First-principles data

We ran DFT-r2SCAN on Ba2GeSe2S2 in P2_1/m, No. 11 (remark: doubtful) and found that its hole mass (harmonic mean over directions) is 0.474 m_e.
We ran DFT-HSE06 on MnAl in Pm-3m (+0.75% uniaxial strain along [111]) and found that its density of states within about 0.2 eV of the Fermi level is 0.316 states/eV per atom, its spin polarisation near the Fermi level is -34.61 % and its largest spin moment on one atom is 3.463 μB. Experiment gives unstrained MnAl (τ, P4/mmm) an ordered moment of 1.94 μB (for Mn).
We ran Stillinger-Weber (force field) on Zn3Cd2SSe4 in R3m, No. 160 and found that its volume is 24 Å³ per atom.
We ran DFT-r2SCAN on SrPbPBr in R3m, No. 160 (remark: doubtful) and found that its hole mass (harmonic mean over directions) is 0.836 m_e.
We ran AM05 on the Ti-Ta-Al compound Ti2TaAl3 in Cmmm, No. 65 (under uniaxial strain of -3.6% in the [100] direction, other dimensions fixed) and found that its density of states within about 0.2 eV of the Fermi level is 0.680 states/eV per atom.
We ran WC on the Y-Pd-Al compound YPd2Al in P6_3/mmc, No. 194 (biaxially strained by +1% in the (0001) plane) and found that its density of states within about 0.2 eV of the Fermi level is 0.567 states/eV per atom.
When Ta2Co4Si3Ge in Amm2, No. 38 is calculated with DFT-r2SCAN, the density of states within about 0.2 eV of the Fermi level is 0.441 states/eV per atom.
We ran DFT-r2SCAN on the Ti-Fe-In compound TiFe4In in F-43m, No. 216 (remark: doubtful) and found that its density of states within about 0.2 eV of the Fermi level is 0.806 states/eV per atom, its spin polarisation near the Fermi level is -34.42 %, its shear modulus (Hill average) is 80.46 GPa, its Young's modulus (Hill average) is 197.8 GPa, its elastic constant C11 is 207.3 GPa and its elastic constant C12 is 79.04 GPa.